First-principles data

Hf3ZrN4 [P63/mmc], (10-13) surface
functional: PBEsol
E_surf: 2.3 J m-2

hexagonal HoCuIn intermetallic [P-62m, no. 189], (21-31)-oriented surface
functional: r2SCAN
E_surf: 1.3 J m-2

hexagonal CaCuBi intermetallic [P63/mmc, no. 194], (10-12)-oriented surface
functional: r2SCAN
E_surf: 0.7 J m-2

hexagonal PrEu intermetallic [P-6m2, no. 187], (10-11)-oriented surface
functional: r2SCAN
E_surf: 0.7 J m-2